Simulation summary

With DD-r2SCANH with spin-orbit coupling, we obtain for RbNaTiO₃ [C2/c, no. 15] a calculated band gap of 7.11 eV.